First-principles data

| crystal | system | method | remark | molecular ΔE_ads (negative for binding) [eV] |
|---|---|---|---|---|
| SiOCH model surface of methylated a-SiO₂ (2.8 Si-CH₃/nm², 1.4 OH/nm²) | tricarbonyl(trimethylenemethane)ruthenium adsorbed on a full inhibitor layer of (dimethylamino)dimethyl(3,3,3-trifluoropropyl)silane (bound by SiMe2(C2H4CF3)(NMe2) + H* → SiC5H10F3* + C2H7N; 0.7 per nm²), surface cell area 1.45 nm² | r2SCAN+rVV10 | not checked against measurements; one patch of a glass that a learned potential made; the slab may have a lower form | -0.60 |
| bare W(110) | methanesulfonic acid adsorbed, 1.13 nm² cell | r2SCAN+rVV10 | a lower, reacted state exists | -1.20 |
| a-Si₃N₄ slab terminated by NH₂ (4.3 nm⁻²) and NH (4.3 nm⁻²) | tricarbonyl(trimethylenemethane)ruthenium adsorbed on a full inhibitor layer of CF3COOH (bound by CF3COOH + NH2* → C2O2F3* + NH3; 3.4 per nm²), surface cell area 1.16 nm² | HSE06-D3(BJ)//r2SCAN+rVV10 | not checked against measurements; one patch of a glass that a learned potential made; the slab has a lower form | -0.44 |
| bare Mo(110) slab | HfCl4 adsorbed on a full inhibitor layer of bis(dimethylamino)dimethylsilane (bound by SiMe2(NMe2)2 → SiC6H17N2* + ½ H2; 2.0 per nm²), less one molecule per cell,, surface cell area 1.54 nm² | optB88-vdW//r2SCAN+rVV10 | not checked against measurements | -2.74 |
| bare Ru(0001) | H2 adsorbed, 1.01 nm² cell | rev-vdW-DF2//r2SCAN+rVV10 | this method missed its lab check on desorption; the adsorbed molecule has a nearly broken bond | -0.51 |
| bare Cu(111) slab | (cyclopentadienyl)tris(dimethylamido)hafnium adsorbed on a full inhibitor layer of hexanethiol (bound by HexSH → C6H13S* + ½ H2; 6.1 per nm²), less one molecule per cell,, surface cell area 1.48 nm² | optB88-vdW//r2SCAN+rVV10 | not checked against measurements | -0.83 |
| a-HfO₂ slab with 6.7 surface OH per nm² | HfCl4 adsorbed on a full inhibitor layer of 3-hexyne (bound by hexyne + H* → C6H11*; 2.5 per nm²), surface cell area 1.19 nm² | r2SCAN+rVV10 | not checked against measurements; one patch of a glass that a learned potential made | -1.57 |